Cu2PO4F in C2/c, No. 15 / r2SCAN / slope of Eg versus pressure -6.0 meV/GPa / computed bandgap volume deformation potential αV 0.77 eV / computed volume deformation potential of the minimum direct band gap 0.87 eV / relative change in magnetic moment per unit volumetric strain, (dM/M)/(dV/V) 0.02 / modulus of hydrostatic compression 130 GPa